[vdW-DF-C09] monoclinic InIrBa2O6 [C2/m, #12]: largest single-site spin moment (m_max) = 1.013 Bohr magnetons
[TASK] triclinic C6H6Cl6FeO9Ru2 [P-1, #2]: largest single-site spin moment (m_max) = 3.722 Bohr magnetons
[AM05] triclinic MnMg2As2O8 [P-1, #2]: largest single-site spin moment (m_max) = 4.566 Bohr magnetons
[DFT-PBEsol] trigonal Mn5MgTe6 [P3m1, #156]: largest single-site spin moment (m_max) = 4.210 Bohr magnetons
[DFT-PBEsol] tetragonal FeLa2BaS5 [I4/mcm, #140], FM spin arrangement: largest single-site spin moment (m_max) = 3.013 Bohr magnetons
[DFT-PBE] orthorhombic CoMnSc [Amm2, #38]: largest single-site spin moment (m_max) = 2.170 Bohr magnetons
[DFT-r2SCAN] tetragonal CuEuSF [P4/nmm, #129], uniaxially strained by +2% along [001]: largest single-site spin moment (m_max) = 6.565 Bohr magnetons, strain energy per atom = 1.329 meV per atom, tension-positive uniaxial stress = 1.526 GPa
[DFT-HSE06] Tb3Ga5O12 [Ia-3d]: largest single-site spin moment (m_max) = 5.931 Bohr magnetons
[DFT-HSE06] orthorhombic CdV4O10 [Amm2, #38]: largest single-site spin moment (m_max) = 0.770 Bohr magnetons
[DFT-HSE06] rhombohedral Bi2FeSrO6 [R3, #146], uniaxially strained by +3% along [0001]: largest single-site spin moment (m_max) = 4.183 Bohr magnetons
[DFT-r2SCAN] monoclinic Mn3AsCl2Br [Pm, #6], in the Cd3AsCl2Br lattice: largest single-site spin moment (m_max) = 4.533 Bohr magnetons
[DFT-HSE06] orthorhombic CrCu2SiSe4 [Pmn2_1, #31], +3.6% biaxial strain in (100), no Poisson relaxation: largest single-site spin moment (m_max) = 3.728 Bohr magnetons
[DFT-PBEsol] trigonal WMnRaO6 [P312, #149], at p = 6 GPa: largest single-site spin moment (m_max) = 2.681 Bohr magnetons
[HSE06+D3(BJ)] monoclinic VSn2Se5S [Cm, #8]: largest single-site spin moment (m_max) = 1.446 Bohr magnetons
[LDA+U] rhombohedral AlNiSc2O6 [R3, #146]: largest single-site spin moment (m_max) = 2.132 Bohr magnetons
[r2SCAN+D3(BJ)] K2CuC2O6 [Fdd2], at 6 GPa: largest single-site spin moment (m_max) = 0.666 Bohr magnetons
[DFT-HSE06] rhombohedral V2TaTiO6 [R3, #146] (remark: doubtful): largest single-site spin moment (m_max) = 2.531 Bohr magnetons
[DFT-HSE06] orthorhombic CuFe2Ba3O8 [Pmmm, #47]: largest single-site spin moment (m_max) = 3.849 Bohr magnetons
[DFT-HSE06] alpha-VSr2O4: largest single-site spin moment (m_max) = 1.013 Bohr magnetons
[DFT-PBEsol] orthorhombic Mn2CaO5 [Pmmn, #59], uniaxially strained by +1% along [001]: largest single-site spin moment (m_max) = 2.138 Bohr magnetons, strain energy per atom = 0.100 meV per atom, tension-positive uniaxial stress = 0.363 GPa
[LAK] tetragonal VTa2O6 [P4_2/mnm, #136] (remark: not the ground state): largest single-site spin moment (m_max) = 2.479 Bohr magnetons
[MGGAC] rhombohedral CrCsTe2 [R3m, #160], at p = 1 GPa: largest single-site spin moment (m_max) = 3.281 Bohr magnetons
[DFT-r2SCAN] rhombohedral FeTlCl6 [R-3, #148], spin-parallel state: largest single-site spin moment (m_max) = 3.946 Bohr magnetons
[DFT-HSE06] rhombohedral OsNa2Cl6 [R-3, #148], -1.5% (0001) biaxial strain: largest single-site spin moment (m_max) = 1.619 Bohr magnetons